Simulation summary

We ran HSE06 on MgHSCl in P6₃mc and found that its calculated band gap Eg is 4.82 eV. We ran HSEsol on braggite (Pt₃PdS₄) and found that its calculated band gap Eg is 1.30 eV. When Be₃Ni in Fm-3m is calculated with r²SCAN, the calculated band gap Eg is 0.00 eV. When MnMg₂As₂ in Ibam is calculated with PBE, the calculated band gap Eg is 0.00 eV. We ran r²SCAN+rVV10 on PdCuBa₂O₄ in P2₁/m and found that its calculated band gap Eg is 0.30 eV. When Ge₂SiO₆ in C2 is calculated with r²SCANh, the calculated band gap Eg is 5.88 eV. When YCr₃B₃O₉ in R32 is calculated with PBE, the calculated band gap Eg is 1.70 eV. When LuLiTe₂ in P-3m1 is calculated with r²SCAN+rVV10, the calculated band gap Eg is 1.28 eV.